Within ωB97M-V//ωB97X-D3(BJ), the gas-phase dissociative electron attachment e⁻ + Nb(NtBu)Cl2 → Nb(NtBu)Cl + Cl⁻ (remark: not checked against measurements) is found to have a thermochemical threshold energy at 0 K of 1.37 eV. Within CCSD(T)//ωB97X-D3(BJ), gaseous WCl3(NH2) (name: amidotrichlorotungsten) (remark: not checked against measurements) is found to have a vertical ionization energy of 7.67 eV, an adiabatic ionization energy of 7.36 eV, a vertical electron affinity of 1.11 eV, an adiabatic electron affinity of 2.01 eV and an anion vertical detachment energy of 2.75 eV. The reaction O-H* + MoO2Cl2 → O-MoO2Cl* + HCl at a full inhibitor layer of acetylacetone (enol) (bound by Hacac + OH* → C5H7O2* + H2O; 3.0 per nm²), less one molecule per cell, on hydroxylated (1̄11) surface of monoclinic ZrO₂, with 4.5 bridging OH groups per nm² (1.33 nm² supercell, gas pressure 10 Pa) was studied in transition-state theory on HSE06-D3(BJ)//r²SCAN+rVV10 (remark: not checked against measurements; from a constrained structure, not a true saddle; the reference layer relaxed to a lower form; with estimated vibrations), where its log10 of the reaction probability per collision (400 °C) equals 0.0. Within HSE06-D3(BJ)//r²SCAN+rVV10, methoxo(methyl)bis(methylcyclopentadienyl)hafnium adsorbed on a full inhibitor layer of acetic acid (bound by AcOH + NH2* → C2H3O2* + NH3; 4.3 per nm²), less one molecule per cell, on amorphous Si3N4 with 4.3 NH2 and 4.3 NH per nm² (1.16 nm² cell) (remark: not checked against measurements; one patch of a glass that a learned potential made; the slab has a lower form) is found to have a molecular adsorption energy (negative if bound) of -1.11 eV. Within HISS, V_N near the Al₂O₃/GaN(0001) interface (6.2 Å into the GaN from interface 2, the N face, (000-1), of GaN against Al2O3, total charge +2, reaction: H in the N vacancy → the vacancy + H on a nearby anion) (remark: one path at one site in one model; not checked against measurements) is found to have a forward barrier of 2.57 eV. Within optB88-vdW//r²SCAN+rVV10, TiCl4 adsorbed on bare TiN(100) (1.16 nm² cell) (remark: not checked against measurements) is found to have a molecular adsorption energy (negative if bound) of -4.01 eV. PCl₃ adsorbed on OH-terminated amorphous SiO₂ (4.1 OH nm⁻²) (intact molecule, surface coverage 0.69 nm^-2) was studied in RPBE-D3//r²SCAN+rVV10 (remark: the same calculation in r2SCAN+rVV10 missed its lab check; one small patch, and a learned potential made the glass; the surface is metastable, as it has a lower form), where its adsorption energy (negative if bound) equals -0.58 eV. the gas-phase ion-pair formation e⁻ + MgCl(NEt2) → MgCl⁻ + NEt2⁺ (rearranged) + e⁻ was studied in ωB97M-V//ωB97X-D3(BJ) (remark: not checked against measurements), where its thermochemical threshold energy at 0 K equals 6.53 eV.